Task: estimate the DFT (PBEsol) result for TiCd<sub>2</sub> [P-3m1, #164].
Answer: shear modulus 18 GPa and elastic modulus 49 GPa

Task: estimate the r2SCAN meta-GGA result for HfGa<sub>2</sub>Al (001) [I-4m2, #119].
Answer: surface energy σ 1.7 J m⁻²

Task: estimate the r2SCAN meta-GGA result for Sc<sub>7</sub>Pd<sub>40</sub>Sn<sub>8</sub>Si (112) [I4/mmm, #139].
Answer: surface energy σ 1.6 J m⁻²

Task: estimate the r2SCAN meta-GGA result for Ti<sub>3</sub>Re<sub>23</sub>Si<sub>3</sub> [Cm, #8].
Answer: shear modulus 107 GPa and elastic modulus 290 GPa

Task: estimate the r2SCAN meta-GGA result for enargite-type copper selenophosphate.
Answer: mass per unit volume 5.48 g cm⁻³, formation energy with respect to competing phases -18 meV/atom and E<sub>coh</sub> per atom 3.36 eV per atom

Task: estimate the r2SCAN+rVV10 result for Sr<sub>4</sub>AcAsSe<sub>4</sub> (001) [I4/m, #87].
Answer: surface energy σ 0.6 J m⁻²

Q: What does r2SCAN meta-GGA give for YTaN<sub>2</sub> (10-11) [P6<sub>3</sub>/mmc, #194]?
A: The work function Φ is 3.3 eV.

Q: What does r2SCAN meta-GGA give for LiGaSi<sub>2</sub>O<sub>6</sub> [C2/c, #15]?
A: The net spin moment is 0.0 μ_B/atom.

Task: estimate the r2SCAN meta-GGA result for Dy<sub>10</sub>TiSi<sub>9</sub>O<sub>34</sub> [Cm, #8].
Answer: mass per unit volume 5.69 g cm⁻³ and formation energy with respect to competing phases 44 meV/atom

Q: What does r2SCAN meta-GGA give for Ti<sub>20</sub>Ga<sub>7</sub>Sn<sub>8</sub> [Cmcm, #63]?
A: The bulk modulus is 120 GPa.

Task: estimate the RPBE result for Ni<sub>13</sub>In<sub>9</sub> (11-20) [P-3m1, #164] (slab: large).
Answer: hydrogen adsorption energy calculated with the RPBE functional -0.64 eV

Task: estimate the r2SCAN0 result for Ba<sub>24</sub>MgZr<sub>5</sub>O<sub>36</sub> [P-1, #2].
Answer: formation energy from the elements -3.0 eV per atom